amorphous Si95B5 oxynitride with 95% N by r²SCAN+rVV10 (remark: a learned potential made the glass) => dielectric constant (electronic part) 4.04, εs 8.21
a-Hf0.74Si0.19Al0.07Ox by r²SCAN+rVV10 (remark: a learned potential made the glass) => dielectric constant (electronic part) 3.75, εs 13.9
amorphous tin indium oxide (In/(Sn+In) = 0.35) by r²SCAN+rVV10 (remark: a learned potential made the glass) => dielectric constant (electronic part) 4.37, εs 16.3
a-Hf0.69Sr0.31Ox by r²SCAN+rVV10 (remark: a learned potential made the glass) => dielectric constant (electronic part) 3.83, εs 17.3
a-Si0.55K0.23Mg0.22Ox by r²SCAN+rVV10 (remark: a learned potential made the glass) => dielectric constant (electronic part) 2.30, εs 6.39
amorphous Si62Al38 oxynitride with 43% N by r²SCAN+rVV10 (remark: a learned potential made the glass) => dielectric constant (electronic part) 3.20, εs 7.70
amorphous Si38Zr36La26 oxide by r²SCAN+rVV10 (remark: a learned potential made the glass) => dielectric constant (electronic part) 3.59, εs 14.8
a-SnSiZnOx (Sn:Si:Zn = 79:13:8) by r²SCAN+rVV10 (remark: a learned potential made the glass) => dielectric constant (electronic part) 3.96, εs 15.2
amorphous silicon aluminum oxynitride (Si0.73Al0.27O0.607N0.839) by r²SCAN+rVV10 (remark: a learned potential made the glass) => dielectric constant (electronic part) 3.41, εs 7.55
amorphous indium tungsten oxide (In0.92W0.08O1.62) by r²SCAN+rVV10 (remark: a learned potential made the glass) => dielectric constant (electronic part) 4.54, εs 17.4
a-Si0.42Al0.23Zr0.23B0.12Ox by r²SCAN+rVV10 (remark: a learned potential made the glass) => dielectric constant (electronic part) 2.70, εs 7.16
a-Hf0.74Sc0.26Ox by r²SCAN+rVV10 (remark: a learned potential made the glass) => dielectric constant (electronic part) 4.36, εs 20.5
a-Ge–Se–S (31 at.% Ge, 33 at.% Se and 36 at.% S) by r²SCAN+rVV10 (remark: a learned potential made the glass) => dielectric constant (electronic part) 4.98, εs 6.76
amorphous Hf59Zr41 oxide by r²SCAN+rVV10 (remark: a learned potential made the glass) => dielectric constant (electronic part) 4.54, εs 21.2
amorphous Sn60Ga31W9 oxide by r²SCAN+rVV10 (remark: a learned potential made the glass) => dielectric constant (electronic part) 4.17, εs 14.8
amorphous Zn40In34Sn26 oxide by r²SCAN+rVV10 (remark: a learned potential made the glass) => dielectric constant (electronic part) 4.40, εs 15.8
a-La0.7Ta0.3Ox by r²SCAN+rVV10 (remark: a learned potential made the glass) => dielectric constant (electronic part) 4.29, εs 24.1
amorphous silicon calcium oxynitride (Si0.68Ca0.32O1.16N0.347) by r²SCAN+rVV10 (remark: a learned potential made the glass) => dielectric constant (electronic part) 2.85, εs 8.42
amorphous Ta54Si30Al8La8 oxide by r²SCAN+rVV10 (remark: a learned potential made the glass) => dielectric constant (electronic part) 3.33, εs 11.7
amorphous Si42N35H23 at 2.465 g/cm³ by r²SCAN+rVV10 (remark: a learned potential made the glass) => dielectric constant (electronic part) 5.39, εs 8.81
a-HfYOx (Hf:Y = 94:6) by r²SCAN+rVV10 (remark: a learned potential made the glass) => dielectric constant (electronic part) 4.37, εs 19.3
a-In0.75Si0.19Sn0.06Ox by r²SCAN+rVV10 (remark: a learned potential made the glass) => dielectric constant (electronic part) 4.02, εs 14.1
amorphous Si42Se58 by r²SCAN+rVV10 (remark: a learned potential made the glass) => dielectric constant (electronic part) 5.13, εs 6.56
a-Hf0.59Al0.36Zr0.05Ox by r²SCAN+rVV10 (remark: a learned potential made the glass) => dielectric constant (electronic part) 3.90, εs 15.9